DFT results

crystal & space group & method & result \\
\hline
La8RuAg2 & C2/m & DFT-r2SCAN & average Bader charge of La 0.67 e; average Bader charge of Ru -2.00 e; average Bader charge of Ag -1.67 e \\
orthorhombic silver rhodanide & - & DFT-r2SCAN & average Bader charge of Ag 0.58 e; average Bader charge of C 0.60 e; average Bader charge of N -1.36 e; average Bader charge of S 0.18 e \\
Mg-Au-Zn-Al compound MgAu$_{4}$Zn$_{2}$Al & R$\bar{3}$m, No. 166 & DFT-r2SCAN & average Bader charge of Mg 1.64 e; average Bader charge of Au -1.15 e; average Bader charge of Zn 0.52 e; average Bader charge of Al 1.92 e \\
HfTi5Al3 & P63/mcm & DFT-r2SCAN & average Bader charge of Hf 0.51 e; average Bader charge of Ti 0.70 e; average Bader charge of Al -1.34 e \\
LaCuMg2Se4 & Cmcm & DFT-r2SCAN & average Bader charge of La 1.83 e; average Bader charge of Cu 0.34 e; average Bader charge of Mg 1.69 e; average Bader charge of Se -1.39 e \\
Rb$_{3}$Au$_{3}$Cl$_{8}$ (rubidium gold chloride) & C2/c, No. 15 & r²SCAN+rVV10 & average Bader charge of Rb 0.88 e; average Bader charge of Au 0.51 e; average Bader charge of Cl -0.52 e \\
vacancy-ordered double perovskite rubidium hexachlorotellurate(IV) & Fm$\bar{3}$m, No. 225 & r²SCAN+rVV10 & average Bader charge of Rb 0.89 e; average Bader charge of Te 1.82 e; average Bader charge of Cl -0.60 e \\
K$_{4}$O$_{9}$Si$_{3}$Sr & Ama2, No. 40 & DFT-r2SCAN & average Bader charge of K 0.85 e; average Bader charge of Sr 1.65 e; average Bader charge of Si 3.30 e; average Bader charge of O -1.66 e \\
Rh-Cu-Zn compound Rh$_{4}$CuZn$_{5}$ & P4/mmm, No. 123 & DFT-r2SCAN & average Bader charge of Rh -0.50 e; average Bader charge of Cu -0.08 e; average Bader charge of Zn 0.41 e \\
Mn-Fe-Ga compound MnFe$_{2}$Ga$_{3}$ & Cmmm, No. 65 & DFT-r2SCAN & average Bader charge of Mn 0.36 e; average Bader charge of Fe 0.08 e; average Bader charge of Ga -0.17 e \\
Ca$_{6}$O$_{8}$Sb & Fm$\bar{3}$m, No. 225 & DFT-r2SCAN & average Bader charge of Ca 1.55 e; average Bader charge of Sb 2.36 e; average Bader charge of O -1.46 e \\
trigonal thallium manganese scandium bromide TlMnScBr6 & P-31c & r²SCAN+U+rVV10 & average Bader charge of Tl 0.73 e; average Bader charge of Mn 1.36 e; average Bader charge of Sc 1.93 e; average Bader charge of Br -0.67 e \\